Task: estimate the LDA+SOC result for LiIn2AsTe2 in I-4m2.
Answer: mean electron effective mass 0.06 m_e

Task: estimate the GGA-PBEsol result for CaPdH6 in R-3m.
Answer: formation energy -0.29 eV/atom

Task: estimate the r²SCAN result for AgCo2BO4 in I-42m (remark: not the ground state).
Answer: lowest optical phonon at the zone centre (negative if imaginary) 93.52 cm⁻¹

Task: estimate the MACE-MPA-0 (machine-learned potential) result for YBiO4 in P2/c.
Answer: formation energy -2.17 eV/atom

Task: estimate the PET-OMat-S (machine-learned potential) result for MgCdGe2As4 in I-4 (+1% [100] uniaxial strain) (remark: without LO-TO splitting).
Answer: highest zone-center phonon frequency 277 cm-1

Q: What does PBEsol+SOC give for MoO2 in Fm-3m?
A: The largest spin moment on one atom is 1.786 μB and the largest orbital moment on one atom, in size is 0.071 μB.

Q: What does PET-OMAD-S (machine-learned potential) give for ScTaO4 in I-4m2 (-1.5% [001] uniaxial strain)?
A: The volume is 13.0 Å³/atom.

Q: What does r²SCAN give for Mn2SiSe4 in Cmmm?
A: The density of states within about 0.2 eV of the Fermi level is 0.051 states/eV per atom and the largest spin moment on one atom is 4.378 μB.